Q: What does r2SCAN give for Pb2InTaO6 (P4/mmm, #123)?
A: The theoretical Eg is 1.91 eV.

Task: estimate the r2SCAN result for Li2InGaSe4 (I-4, #82) (uniaxial strain ∥ [001]: +1%).
Answer: theoretical Eg 2.38 eV